At the B3LYP-D4/C-PCM level, transition state 2 for aqueous-phase rupture of the Si–O bond by H₂O in a Si(OH)2F-OSi(OH)3 cluster representing SiO2 (no further explicit waters, etchant at 1 mol/L, associative path; at this point: Si-O breaks and H transfer) shows a distance between the central Si and the leaving O of 2.546 Å and a modulus of the imaginary frequency ω_i of 103 cm-1.